We ran DFT-r2SCAN on a H–N defect pair (H_i–N_O) in theta-Al2O3 (C2/m) (charge 0, at a 3-fold site of O, Cs symmetry, local vibrational mode: the highest of 2, mainly a stretch of N-H) and found that its kinetic energy distribution (KED) fraction for the H atom in the defect is 0.94 and its kinetic energy distribution (KED) fraction for the N atom in the defect is 0.06.
When a H–P defect pair (H_i–P_In) in ZB InP (charge +1, C3v symmetry, local vibrational mode: the 4th highest of 9 found about its light atoms) is calculated with DFT-r2SCAN (remark: further local modes may be missing), the kinetic energy distribution (KED) fraction for the P atom in the defect is 0.33, the highest proportion of the mode's vibrational kinetic energy localised on any one of the 3 P neighbours 2.27 Å from the P of the defect is 0.21, the 2nd largest fractional contribution to the kinetic energy of the mode among the 3 phosphorus atoms 2.27 Å from the defect's phosphorus atom is 0.20, the proportion of the mode's vibrational kinetic energy localized on one P neighbor 2.27 Å from the P of the defect (3rd highest of 3 such neighbors) is 0.19 and the tilt of the defect P atom's oscillation direction away from ⟨111⟩ is 3 °.